DFT results

[rev-vdW-DF2//r²SCAN+rVV10] clean TiN(100), reaction HfCl4 → HfCl3* + Cl* at a full inhibitor layer of butanal (bound by butanal → C4H7O* + ½ H2; 5.6 per nm²), less one molecule per cell,, A = 1.78 nm² per cell (remark: not checked against measurements; other bonds change too): ΔE, separated reactants → adsorbed products = -1.38 eV